formula  symmetry  case  method  result
LaPdGa2  Cmcm  -  PET-MAD-S 1.6 (machine-learned potential)  formation energy -0.85 eV/atom
Ce2CuAgO2S2  P-4m2  1 + 1 superlattice  MACE-MPA-0 (machine-learned potential)  highest zone-centre vibration of the computed cell 377.8 cm⁻¹
CsAuSe  Cmcm  -  DFT-HSE06  electron effective mass 0.39 m_e
ErIrSi3  I4mm  -  BEEF-vdW  volume 17.2 Å³/atom